Computed values

At the r2SCAN ΔSCF on r2SCAN+rVV10 geometries level, a surface Ga atom (bonded to 3 O, and to Cl of the adsorbate; 1.1 Å below the adsorbate-free surface's top heavy atom) beside reacted MoO2Cl2 (split into ClMoO2 (on O) and Cl (on Ga)) on amorphous InGaZnO4 with 6.9 OH per nm² (coverage 0.86 per nm²) (remark: its lab check passed, but had no case like this; one small patch, and a learned potential made the glass; the surface is metastable, as it has a lower form; its calibration, in a metal, may not carry over; other products may be lower) shows a Ga 2p3/2 BE (vs. E_vac of the adsorbate-free surface, one-point calibration to experiment) of 1122.53 eV.